DFT results

According to PBEsol, the (10-11) surface of Cu2Sb3 (R-3c) (14.0 Å film) has an average nearest-neighbor distance of 2.550 Å, a distance between the top and bottom atomic planes of the slab of 12.35 Å and a shortest interatomic distance of 2.490 Å. At the PBEsol level, the (110) surface of Ag2HgGeS2Te2 (Fmm2) (6.0 Å slab) shows an average nearest-neighbor distance of 2.378 Å, a distance between the top and bottom atomic planes of the slab of 5.952 Å and a shortest interatomic distance of 2.179 Å.